Simulation summary

Within r²SCAN+rVV10, Al16Cd25Ca7As16S32 [R3m, No. 160] is found to have a crystal density of 4.31 g/cm³, an E_hull (compound itself excluded from the hull) of 28 meV/atom and a cohesive energy of the solid of 3.63 eV per atom.
Al2SnAs2 [I41md] was studied in r²SCAN+rVV10, where its crystal density equals 4.23 g/cm³, its E_hull (compound itself excluded from the hull) equals 193 meV/atom, its cohesive energy of the solid equals 3.71 eV per atom and its total density of states (TDOS) at E_F equals 0.02 per eV per atom.
Within r²SCAN+rVV10, digold sulfide (Au2S) [Pn-3m, No. 224] (nonmagnetic calculation) is found to have a crystal density of 9.77 g/cm³ and a cohesive energy of the solid of 3.60 eV per atom. As measured, Au2S (cubic, Pn-3m) has a density of 11 g/cm³ (298 K).
Within r2SCAN, MnFeSiO4 [Pnma] is found to have a crystal density of 4.33 g/cm³, an E_hull (compound itself excluded from the hull) of 65 meV/atom and a cohesive energy of the solid of 5.62 eV per atom. When it is measured, the density is 4.249 g/cm³ (olivine, 298 K, X-ray diffraction).
Within r2SCAN, FeNi2Au [Cmcm] is found to have a crystal density of 12.08 g/cm³ and an E_hull (compound itself excluded from the hull) of 22 meV/atom.
Ca2NiMoO6 [R3] was studied in r²SCAN+U, where its crystal density equals 4.44 g/cm³ and its E_hull (compound itself excluded from the hull) equals 103 meV/atom.
Within r²SCAN+rVV10, MnAg4O3S [Pm, No. 6] is found to have a crystal density of 7.30 g/cm³, an E_hull (compound itself excluded from the hull) of 217 meV/atom and a cohesive energy of the solid of 3.83 eV per atom.
MgV2S3 [P63/mmc] was studied in r2SCAN, where its crystal density equals 3.73 g/cm³, its E_hull (compound itself excluded from the hull) equals 42 meV/atom and its cohesive energy of the solid equals 4.72 eV per atom.
Within r²SCAN+U, the cobalt vanadium oxide Co2VO5 [C2/m, No. 12] is found to have a crystal density of 4.14 g/cm³ and an E_hull (compound itself excluded from the hull) of 82 meV/atom.
La2MnPN2 [P4/mmm] was studied in r2SCAN, where its crystal density equals 6.28 g/cm³ and its cohesive energy of the solid equals 5.38 eV per atom.
Ba2NbAs3 [Pnma] (no spin) was studied in r2SCAN, where its crystal density equals 5.11 g/cm³ and its cohesive energy of the solid equals 4.31 eV per atom.
Within r2SCAN, AuZn [P213] is found to have a crystal density of 13.72 g/cm³, a cohesive energy of the solid of 2.68 eV per atom and a total density of states (TDOS) at E_F of 0.268 per eV per atom.